DFT results

Calculations on the reaction O-[C5H13O2Si]* + HfCl4 → O-HfCl3* + [C5H13O2Si]Cl* at a full inhibitor layer of trimethoxy(propyl)silane (bound by Si(nPr)(OMe)3 + H* → SiC5H13O2* + CH4O; 2.0 per nm²), less one molecule per cell, on OH-terminated amorphous TiO$_2$ (4.1 OH nm⁻²) (1.46 nm² periodic slab, gas held at 10 Pa) with transition-state theory on r²SCAN+rVV10 (remark: not checked against measurements; one patch of a glass that a learned potential made; other bonds change too; the product can fall back, so it assumes a further step that takes 1 s; with estimated vibrations) yield a log10 of the net rate per site in s⁻¹ at 150 °C, ignoring competing reactions of -15.1, a log10 of the net rate per site in s⁻¹ at 250 °C, ignoring competing reactions of -12.2 and a log10 of the net rate per site in s⁻¹ at 350 °C, ignoring competing reactions of -10.3.

Calculations on the gas-phase dissociative ionization e⁻ + HfCl2 → HfCl + Cl⁺ + 2 e⁻ with ωB97M-V//ωB97X-D3(BJ) (remark: not checked against measurements) yield a thermodynamic threshold (T = 0 K) of 18.25 eV.